Computed values

- Ti10CSb6 (P-31m), 121Sb Mössbauer spectroscopy: DFT (r2SCAN) isomer shift against InSb (Sb) 1.91 mm/s, quadrupole coupling (Sb) 6.94 mm/s, field gradient Vzz (Sb) -15.8 ×10²¹ V/m², field gradient's asymmetry (Sb) 0.81
- Zr10Si3Sb3 (P-62m), 121Sb Mössbauer spectroscopy: DFT (r2SCAN) isomer shift against InSb (Sb) 2.17 mm/s, quadrupole coupling (Sb) -4.60 mm/s, field gradient Vzz (Sb) 10.5 ×10²¹ V/m², field gradient's asymmetry (Sb) 0.97
- Co2Fe3Sb(PO4)6 (P1), 121Sb Mössbauer spectroscopy: DFT (r2SCAN) isomer shift against InSb (Sb) 9.43 mm/s, quadrupole coupling (Sb) -0.09 mm/s, field gradient Vzz (Sb) 0.21 ×10²¹ V/m², field gradient's asymmetry (Sb) 0.72
- Mn5Sb4 (I4/m), 121Sb Mössbauer spectrum: DFT (r2SCAN) isomer shift against InSb (Sb) -0.24 mm/s, quadrupole coupling (Sb) 3.00 mm/s, field gradient Vzz (Sb) -6.85 ×10²¹ V/m², field gradient's asymmetry (Sb) 0.01
- Hf4Ni2SbP (Pm), 121Sb Mössbauer spectroscopy: DFT (r2SCAN) isomer shift against InSb (Sb) 2.40 mm/s, quadrupole coupling (Sb) -1.33 mm/s, field gradient Vzz (Sb) 3.03 ×10²¹ V/m², field gradient's asymmetry (Sb) 0.10
- CoSbTe3 (Pnma), 121Sb Mössbauer spectroscopy: r²SCAN+rVV10 isomer shift against InSb (Sb) -4.61 mm/s, quadrupole coupling (Sb) 6.54 mm/s, field gradient Vzz (Sb) -14.9 ×10²¹ V/m², field gradient's asymmetry (Sb) 0.42
- Cu2TiSb (copper titanium antimonide) (P4/mmm), 121Sb Mössbauer spectroscopy: DFT (r2SCAN) isomer shift against InSb (Sb) 1.67 mm/s, quadrupole coupling (Sb) -9.75 mm/s, field gradient Vzz (Sb) 22.2 ×10²¹ V/m², field gradient's asymmetry (Sb) 0.00
- Pt9Sn2Sb (P4/mmm), 121Sb Mössbauer spectrum: DFT (r2SCAN) isomer shift against InSb (Sb) 0.89 mm/s, quadrupole coupling (Sb) -0.64 mm/s, field gradient Vzz (Sb) 1.47 ×10²¹ V/m², field gradient's asymmetry (Sb) 0.00